Simulation summary

Crystal  Space group  Case  Theory  Remark  Result  observed
Hf2RuSi2  Immm, No. 71  -  HSE06 hybrid DFT  -  volume 16.2 Å³/atom  -
La3CuGe3  Imm2, No. 44  (001) plane strained biaxially by -3%, remaining dimensions unchanged  r2SCAN+SOC  -  average DOS within approximately ±0.2 eV of the Fermi level 0.725 states/eV per atom  -
Au2GeSTe2  P3m1  -  HSE06 hybrid DFT  -  ΔE_f 0.06 eV atom⁻¹  -
Ca2MgTe3  P-3m1, No. 164  -  r2SCAN meta-GGA  -  lowest Γ-point phonon frequency excluding acoustic modes (imaginary reported as negative) 64.83 cm^-1; mean clamped-ion dielectric constant 6.352; n_∞ (orientational average) 2.520; Δn (n_e − n_o) 0.006  -
zinc monosulfide  P6222, No. 180  -  GW (G0W0@r2SCAN)  -  calculated band gap 2.63 eV  ZnS (phase not stated): band gap 3.68 eV (300 K)
In3GaP3As  Cm, No. 8  -  PET-MAD-S 1.6 (machine-learned potential)  -  lowest Γ-point phonon frequency excluding acoustic modes (imaginary reported as negative) 52.60 cm^-1  -
SrPdSi3  I4mm, No. 107  -  DFT (PBEsol)  without LO-TO splitting  highest-frequency Γ mode without LO–TO splitting 349 cm^-1  -
Fe2CoZn  P4mm, No. 99  -  PET-OMat-S (machine-learned potential)  doubtful: it relaxed to a cell whose proportions differ from the given one's by over 8%  volume 11.9 Å³/atom  -
Cs4Au2SbAs  Amm2, No. 38  -  DFT (PBEsol)  -  B_0 16 GPa  -
ZrAu5P  P4/mmm, No. 123  -  vdW-DF3-opt2  -  average DOS within approximately ±0.2 eV of the Fermi level 0.577 states/eV per atom  -
MnCo5P  P4/mmm  -  HSE06 hybrid DFT  doubtful  ΔE_f -0.16 eV atom⁻¹  -
La2PdZnAs2O2  P-4m2, No. 115  uniaxial [100] strain of +1.6%, laterally clamped  r2SCAN meta-GGA  -  calculated band gap 0.00 eV  -